| crystal | system | method | remark | result |
|---|---|---|---|---|
| clean Si(001)-(2×1) capped with a single atomic layer of As | neutral Bi atom on Si's site, lateral cell area of 2.36 nm² | r2SCAN+rVV10 | this method missed its lab check | segregation energy from the ninth to the second atomic layer, negative if favourable -0.78 eV; E$_{seg}$(9→3), inter-row site, negative = favourable -0.32 eV; ΔE(9→4) between dimer rows, negative when favorable -0.26 eV; energy change on moving the atom from the ninth to the fourth layer, beneath a dimer row 0.28 eV; sixth-layer segregation energy, referenced to the ninth layer, negative if favourable -0.01 eV |
| clean Si(001)-2×1, strained by +1.5% in its plane | neutral C atom on Si's site, 2.44 nm² cell | RPBE//r2SCAN+rVV10 | r2SCAN+rVV10 missed its lab check | segregation energy from the ninth atomic layer to the second atomic layer, negative if favorable -0.42 eV |